DFT results

1. ZrSiO4 (I41/amd), interstitial N: DD-RSH-CAM (remark: a lower state may be missing; this method missed its lab check on levels) zero-phonon energy for hole capture at a centre of charge -1 4.13 eV, relaxation energy for hole capture in charge state -1 1.95 eV, mean phonon energy of the q → q + 1 hole-capture transition with q = -1 68 meV, lower bound on the HR factor for hole capture at charge -1 28.9, classical energy barrier for hole capture by multiphonon emission at charge -1 0.61 eV, free-to-bound emission peak (radiative hole capture, initial q = -1) 2.17 eV